r2SCAN+rVV10 predicts that the short-circuited Cu(111)/Pca2_1-Hf0.5Zr0.5O2(001)/Cu(111) heterostructure (8 cation planes thick, ordered alloy, fcc Cu strained to fit the film, abrupt single-domain model, polarization counted from cubic fluorite, polarized from bottom to top, with one O moved from the film's outermost layer into the electrode at the bottom interface, one per 79 Å², neutral cell, planes counted from the interface that the polarization points away from) (remark: not checked against measurements; the moved atom left the layer that it was put in) has a local cation–anion polar displacement normal to the interface at cation plane 2 of 0.31 Å, a local cation–anion polar displacement normal to the interface at cation plane 3 of 0.31 Å, a local cation–anion polar displacement normal to the interface at cation plane 4 of 0.32 Å, a local cation–anion polar displacement normal to the interface at cation plane 5 of 0.32 Å, a local cation–anion polar displacement normal to the interface at cation plane 6 of 0.33 Å and a local cation–anion polar displacement normal to the interface at cation plane 7 of 0.36 Å.

r2SCAN+rVV10 gives (0001)-oriented wurtzite Al0.67Sc0.33N between short-circuited titanium-terminated TiN(111) electrodes (8 cation planes thick, ordered alloy with zigzag chains of the rarer cation, rock-salt TiN strained to fit the film, abrupt single-domain model, with 1 N removed and 1 O added for each outermost cation at its top interface, polarized away from the top interface, planes counted from the interface that the polarization points away from) (remark: not checked against measurements; the electrode is strained by up to 5.6%) a local cation–anion polar displacement normal to the interface at cation plane 2 of 0.54 Å, a local cation–anion polar displacement normal to the interface at cation plane 3 of 0.53 Å, a local cation–anion polar displacement normal to the interface at cation plane 4 of 0.53 Å, a local cation–anion polar displacement normal to the interface at cation plane 5 of 0.53 Å, a local cation–anion polar displacement normal to the interface at cation plane 6 of 0.53 Å and a local cation–anion polar displacement normal to the interface at cation plane 7 of 0.52 Å.